First-principles data

## bare Rh(111), surface Rh atom (bonded to 9 Rh, and to C of the adsorbate; 0.2 Å above the adsorbate-free surface's top heavy atom; one of 2 alike) beside intact adsorbed aniline, coverage 1.01 per nm²
r²SCAN+rVV10 results
smallest bond length d(Rh–Rh): 2.68 Å
max. Rh-Rh bond distance: 2.76 Å
Rh–C bond length to the adsorbate: 2.20 Å